Calculated properties

Crystal, Functional, Remark, Barrier height ΦBn [eV], Barrier height ΦBp [eV]
VPd3/InGaP2 (001) Schottky junction, r2SCAN with HSE06 band edges, this method failed its lab check, 1.02, 0.71